Calculations on the (3 2 0) facet of ordered Mg0.5Zn0.5S in Pna21 with r2SCAN yield a surface energy σ of 0.57 J/m2.
With r2SCAN, we obtain for the (10-12) facet of Cd7CaO8 in P-6m2 a surface energy σ of 0.89 J/m2.
Calculations on the (2 2 1) facet of CsCl-type RhSc with r2SCAN yield a surface energy σ of 2.01 J/m2.
With r2SCAN, we obtain for the (1 0 3) facet of Ga2CaGeN4 in I-42m a surface energy σ of 1.67 J/m2.
Calculations on the (2 1 1) facet of SnHfBa2O6 in Fm-3m with r2SCAN yield a surface energy σ of 1.52 J/m2.
With r2SCAN+rVV10, we obtain for the (011) surface of Ba2Bi3 in Immm a surface energy σ of 0.48 J/m2.
Calculations on the (10-17) facet of ordered CaTe0.75S0.25 in R3m with r2SCAN+rVV10 (remark: may be polar) yield a surface energy σ of 0.54 J/m2.
With r2SCAN+D4, we obtain for the (10-13) facet of AlGeTe3 in P-31m a surface energy σ of 0.21 J/m2.
With r2SCAN, we obtain for the (1 3 1) facet of Pb3CdTm2 in Cmmm a surface energy σ of 0.66 J/m2.
Calculations on the (0 0 1) facet of TaO(PO4) (tantalum oxide phosphate) in P4/n with r2SCAN yield a surface energy σ of 0.62 J/m2.
With r2SCAN, we obtain for the (11-26) facet of Au6Mg8Li in R-3 a surface energy σ of 0.93 J/m2.
With r2SCAN+rVV10, we obtain for the (1 0 -1) facet of CaHfAs2O8 in C2/m a surface energy σ of 0.77 J/m2.
Calculations on the (1 1 -2) facet of SnCs2Se3 in C2/m with r2SCAN+rVV10 yield a surface energy σ of 0.26 J/m2.
Calculations on the (11-20) facet of Cu15Pr2Li2 in R-3m with r2SCAN yield a surface energy σ of 1.33 J/m2.
With PBEsol, we obtain for the (001) surface of ZrGe2 in Cmcm a surface energy σ of 1.36 J/m2.
With r2SCAN, we obtain for the (111) surface of chalcopyrite ZnSnP2 in I-42d (remark: may be polar) a surface energy σ of 0.96 J/m2.